orthorhombic Zr3Pd3GeSi2 in #44 was studied in r²SCAN, where its volumetric mass density equals 7.054 g/cc, its average nearest-neighbour interatomic distance equals 2.618 Å, its unit-cell edge length a equals 4.310 Å, its lattice parameter b equals 12.93 Å, its c-axis length equals 6.096 Å and its average nearest-neighbor distance around Zr (CN = 4) equals 2.640 Å.
monoclinic Al3InBr12 in #5 was studied in HSE06+D3, where its volumetric mass density equals 4.082 g/cc, its average nearest-neighbour interatomic distance equals 2.510 Å, its unit-cell edge length a equals 13.15 Å, its lattice parameter b equals 11.23 Å, its c-axis length equals 6.459 Å and its ∠(a, c) of the conventional cell equals 99.85 degrees.
Within r²SCAN, tetragonal Y4HfC4N in #87 is found to have a volumetric mass density of 6.519 g/cc, an average nearest-neighbour interatomic distance of 2.350 Å, a unit-cell edge length a of 7.808 Å, a c-axis length of 4.982 Å, an average nearest-neighbor distance around N (CN = 6) of 2.431 Å and an average nearest-neighbor distance around C (CN = 6) of 2.492 Å.
monoclinic Mg4Cd3Hg3S2Se8 in #6 was studied in r²SCAN, where its volumetric mass density equals 5.274 g/cc, its average nearest-neighbour interatomic distance equals 2.584 Å, its unit-cell edge length a equals 7.363 Å, its lattice parameter b equals 4.263 Å, its c-axis length equals 17.55 Å and its ∠(a, c) of the conventional cell equals 97.95 degrees.
Within r²SCAN, monoclinic SnPb2Cd2S5 in #8 is found to have a volumetric mass density of 6.366 g/cc, an average nearest-neighbour interatomic distance of 2.704 Å, a unit-cell edge length a of 12.64 Å, a lattice parameter b of 5.827 Å, a c-axis length of 9.037 Å and a ∠(a, c) of the conventional cell of 134.0 degrees.
tetragonal Ni18Al4GaSi in #139 was studied in r²SCAN, where its volumetric mass density equals 8.024 g/cc, its average nearest-neighbour interatomic distance equals 2.472 Å, its unit-cell edge length a equals 4.975 Å, its c-axis length equals 21.11 Å, its average nearest-neighbor distance around Si (CN = 12) equals 2.465 Å and its average nearest-neighbor distance around Ga (CN = 12) equals 2.485 Å.
triclinic CoIr3Sb4P4 in #1 was studied in HSE06, where its volumetric mass density equals 9.707 g/cc, its average nearest-neighbour interatomic distance equals 2.378 Å, its unit-cell edge length a equals 6.111 Å, its lattice parameter b equals 6.153 Å, its c-axis length equals 6.173 Å and its average nearest-neighbor distance around Ir (CN = 7) equals 2.533 Å.
monoclinic Zn2Si2AsP3 in #5 was studied in PBEsol, where its volumetric mass density equals 3.806 g/cc, its average nearest-neighbour interatomic distance equals 2.290 Å, its unit-cell edge length a equals 11.85 Å, its lattice parameter b equals 5.404 Å, its c-axis length equals 5.424 Å and its ∠(a, c) of the conventional cell equals 116.9 degrees.